When Al2NP [P3m1] is calculated with r2SCAN+SOC (remark: doubtful: it includes the strain energy of another functional's geometry), the ΔE_f is -0.54 eV atom⁻¹.